PtCoOSe [R3m], +1.5% uniaxial strain along [1-100] / PW91 (remark: doubtful) / density of states within about 0.2 eV of the Fermi level 0.490 states/eV per atom
Zr2MoN3 [P-3m1], -1.6% uniaxial strain along [0001] / DFT (PBEsol) / computed band gap 0.00 eV
tetragonal Co₂OS [P-4m2], FM / PBE+U / density of states within about 0.4 eV of the Fermi level 0.448 states/eV per atom / spin polarisation near the Fermi level -14.87 % / largest spin moment on one atom 2.053 μB
orthorhombic GeHf₂O₆ [C222] / DFT (r2SCAN) / density 4.475 g/cm³ / mean distance to the nearest neighbour 1.824 Å / lattice constant a 6.003 Å / lattice constant b 10.03 Å / lattice constant c 6.479 Å / mean distance from the Hf site to its 4 nearest neighbours 1.931 Å